According to DFT-PBEsol, Be3RuTi4 in Im-3m has a longitudinal sound velocity v_l (polycrystalline) of 7.228 km s⁻¹, a polycrystalline transverse sound velocity of 4.066 km s⁻¹ and a Debye temperature from elastic wave velocities of 572.8 K. At the r2SCAN+rVV10 level, HfZrAg10 in I4/mmm shows a formation energy per atom of 0.0 eV/atom.